## clean α-Al2O3(0001) slab, C atom (bonded to H, 2 C and Zr) of intact adsorbed ZrCp(NMe2)3, coverage 0.73 per nm²
HSE06 ΔSCF on r2SCAN+rVV10 geometries results
remark: its lab check passed, but had no case like this; partly dissociated, with a bond stretched by over 18%; at best metastable, as a reacted form is lower
C 1s BE (vs. E_vac of the adsorbate-free surface, one-point calibration to experiment): 289.41 eV

## amorphous Si3N4 film surface with NH2 and NH site densities of 4.3 and 4.3 nm⁻², respectively, reaction Mo(MeCp)(CO)2(NO) → Mo(MeCp)(CO)(NO)* + CO (Mo(MeCp)(CO)2(NO) = dicarbonyl(methylcyclopentadienyl)(nitrosyl)molybdenum) at a full inhibitor layer of acetic acid (bound by AcOH + NH2* → C2H3O2* + NH3; 4.3 per nm²), 1.16 nm² cell
rev-vdW-DF2//r2SCAN+rVV10 results
remark: not checked against measurements; an unconfirmed saddle; its edge-sharing tetrahedra may be unusually reactive; one patch of a glass that a learned potential made; the slab has a lower form
transition-state energy relative to the separated reactants: 2.02 eV
reaction barrier from the adsorbed state: 2.77 eV
inhibitor-induced shift in transition-state energy (inhibited minus uninhibited surface, each at its best site): 1.49 eV

## a single Ru adatom at an A step (with a square microfacet) of Pt(111)
transition-state theory on PBEsol results
remark: the same calculation in r2SCAN+rVV10 missed its lab check on barriers; the adatom is metastable, as it's lower once it enters or rearranges the surface
Γ_edge per path for hops along the step foot at 25 °C: 3.3e-05 s⁻¹
Γ_edge per path for hops along the step foot at 100 °C: 0.095 s⁻¹
Γ_edge per path for hops along the step foot at 250 °C: 840 s⁻¹
Γ_edge per path for hops along the step foot at 400 °C: 130000 s⁻¹

## one additional Cl atom incorporated in an amorphous Ti42Si8N50 matrix, in one cell, at the highest saddle of the easiest endless path, with nearby atoms Si 2.08, Ti 2.35, Ti 2.67, Ti 2.73 Å away, without zero-point energy
RPBE on rescaled r2SCAN geometries results
remark: not checked against measurements; the glass itself settled at a site, which makes this unsure; a site's energy may be too low, if the glass itself settled; the glass itself settled at a saddle, which makes this unsure; a most stable site has a host atom moved to another place, and a lower one may have been missed; for H in metallic glasses such barriers are mostly above the measured ones; a learned potential made the glass
diffusivity activation energy (Ea): 3.47 eV

## bare W(110), trichloro(cyclopentadienyl)hafnium adsorbed, 1.13 nm² cell
transition-state theory on rev-vdW-DF2//r2SCAN+rVV10 results
remark: this method missed its lab check on desorption; the adsorbed molecule has a nearly broken bond
Arrhenius activation energy for molecular desorption (250 °C): 2.77 eV
log10 of the first-order rate constant for molecular desorption in s⁻¹ at 150 °C: -14.8
log10 of the first-order rate constant for molecular desorption in s⁻¹ at 250 °C: -8.5
log10 of the first-order rate constant for molecular desorption in s⁻¹ at 350 °C: -4.2
log10 of the first-order rate constant for molecular desorption in s⁻¹ at 450 °C: -1.1

## wurtzite GaN, (0001) film at -2% biaxial strain, uniform polarization reversal through the layered hexagonal structure
r2SCAN+rVV10 results
transition-state cell volume normalised by the number of cation sites: 22.19 Å³
c/a ratio in the transition-state geometry: 1.698
theoretical VBM–CBM gap (at the transition state): 2.9 eV

## wurtzite GaN with 25% In on the cation sublattice, stress-free, one quasi-random Ga36In12N48 cell, single domain
DFT-LDA results
remark: the same calculation in r2SCAN+rVV10 missed its lab check
piezoelectric charge constant d33: 3.9 pm/V
piezoelectric charge constant d31: -2.0 pm/V
piezoelectric charge constant d15: -4.4 pm/V
thin-film piezoelectric coefficient d33,f along c, substrate-clamped: 2.72 pm/V

## breakdown of Al(CH3)Cl2 already adsorbed on ruthenium (0001) into AlCl2* and CH3*
rev-vdW-DF2 results
remark: this method puts whole depositions too far uphill; a bond is so stretched that an adsorbate may be little more than its pieces
ΔrE for separately adsorbed species: 0.03 eV

## Al2O3/SiO2 (IL)/Si(001), Si atom (bonded to 4 O at 1.59 to 1.70 Å; 2.4 Å into the amorphous SiO2 from the Si/SiO2 interface at the channel's upper face) in a stack
HSE results
remark: one small model of the interface
ground-state Si partial charge from intrinsic atomic orbitals: 1.81 e

## monoclinic ZrO2 [P21/c], Pt on Zr's site, charge 0, atom: O with 1 Pt at 1.98 Å and 2 Zr at 2.08 to 2.12 Å, 2.0 Å from the defect
r²SCAN results
net Bader charge on O in the ground state: -1.10 e
change in O Bader charge relative to the perfect crystal: 0.20 e

## a-SiBCN (8 at.% H, Si28B24N54C8H10 supercell), reaction B-N + H2O → B-OH + H-N of one molecule with one B-N bond, at one 1.49 Å bond picked as typical, with the attacked B bonded to 2 N and 1 C, and the leaving N to 1 B and 2 Si at angles of 104° and 129° to the bond
PBE0-D3(BJ) on r2SCAN+rVV10 geometries results
remark: not checked against measurements; the glass is a bond-switching model; this glass's gap and easiest reactions may be those of defects
initial-state energy (molecule next to the bond) referenced to the free gas and the bare glass: -0.69 eV

## O-atom loss on electron ionization of gaseous P(O)H (products: PH⁺ + O + 2 e⁻)
B2GP-PLYP-D3(BJ)//ωB97X-D3(BJ) results
remark: not checked against measurements
0 K thermochemical limit for the reaction: 15.79 eV